{"formula": "[Ce(C4H5O6)(H2O)6]2+ (solvent: water)", "case": "square antiprismatic, doublet, ligand bound by 1 alcohol OH and 1 carboxyl O, protonated at alcohol O, carboxyl O and coordinated alcohol O; ligand, in any protonation state: L-tartrate", "xc": "B3LYP-D4/C-PCM with no outer waters", "bond length r(Ce–O) to the ligand's carboxyl group [Å]": 2.406, "Ce–ligand alcohol OH bond length [Å]": 2.597, "shortest Ce–O(water) distance [Å]": 2.550, "longest Ce–O(aqua) distance [Å]": 2.602}
{"formula": "[Ce(C6H4NO2)(H2O)7]2+ (solvent: water)", "case": "capped square antiprismatic, doublet, ligand bound by 1 carboxyl O and 1 ring N; ligand, in any protonation state: picolinate", "xc": "B3LYP-D4/C-PCM with no outer waters", "bond length r(Ce–O) to the ligand's carboxyl group [Å]": 2.452, "Ce–N(ring) bond length [Å]": 2.678, "shortest Ce–O(water) distance [Å]": 2.605, "longest Ce–O(aqua) distance [Å]": 2.635}